First-principles data

Q: What does r2SCAN+rVV10 give for Ca4LaTe5 (space group I4/mmm)?
A: The unscreened Drude plasma energy is 2.18 eV, the minimum unscreened plasma energy over polarizations is 0.71 eV, the lowest plasmon energy is 0.99 eV, the threshold photon energy ħω_ib for interband absorption is 1.42 eV, the above-plasmon transparency window width is 0.43 eV and the solar-weighted absorptance of an optically thick sample is 76 %.

Task: estimate the r2SCAN result for ScHfGa2 (space group P4/mmm).
Answer: unscreened Drude plasma energy 5.22 eV, minimum unscreened plasma energy over polarizations 4.47 eV, lowest plasmon energy 15.79 eV, solar-weighted absorptance of an optically thick sample 45 %, daylight transmittance of a 10 nm film 24 % and width of the hyperbolic region 0.00 eV